{"compound": "Ba4PdZn3", "space_group": "Pmm2", "system": "neutral missing Pd atom, 32-atom cell, μi = μi(pure element)", "method": "r2SCAN+SOC", "remark": "doubtful: it includes the strain energy of another functional's geometry", "defect formation energy [eV]": 1.60}